With Stillinger-Weber (force field), we obtain for ZnCd4SeSTe3 [Cm] a shear modulus (Hill average) of 24.32 GPa, a Young's modulus (Hill average) of 62.94 GPa, a highest zone-centre vibration of the computed cell of 391.2 cm⁻¹, an energy of mixing from ZnCd4Se2Te3 and ZnCd4S2Te3 in the Cm structure of 1.558 meV/atom, a Poisson's ratio (Hill average) of 0.294 and a longitudinal speed of sound in a polycrystal of 3.827 km/s.